First-principles data

Task: estimate the HSE06 hybrid DFT result for SnNi3N [Pm-3m] (under biaxial strain of -1.5% in the (111) plane).
Answer: mean atomic volume 11.4 Å^3/atom

Task: estimate the GGA-PBEsol result for Al3PtRu2 [Cmmm] (at 3 gigapascals).
Answer: DOS near E_F (about ±0.2 eV) 0.268 states/eV per atom

Task: estimate the GGA-PBEsol result for ZnSnSe2 [Cm] (remark: without LO-TO splitting).
Answer: highest optical phonon frequency at Γ 224 cm⁻¹

Task: estimate the PET-OMAD-S+D3(BJ) (machine-learned potential) result for Te2AsPSe [C2/m].
Answer: bulk modulus 56 GPa

Task: estimate the rVV10 result for MnGeO3 [Pmma] (remark: not the ground state).
Answer: bulk modulus 72 GPa

Q: What does PET-OMat-S (machine-learned potential) give for LuYPd4Al2 [P-6m2]?
A: The VRH shear modulus G is 39.85 GPa, the modulus of elasticity (Hill average) is 106.1 GPa, the single-crystal elastic constant C11 is 168.6 GPa, the single-crystal elastic constant C12 is 95.24 GPa, the single-crystal elastic constant C13 is 65.93 GPa and the single-crystal elastic constant C33 is 158.4 GPa.

Q: What does MACE-MPA-0 (machine-learned potential) give for InAl3P3Sb [P3m1] (remark: without LO-TO splitting)?
A: The highest optical phonon frequency at Γ is 431 cm⁻¹.

Task: estimate the HSE06 hybrid DFT result for Ti3N [P6322].
Answer: ΔE_f -1.08 eV per atom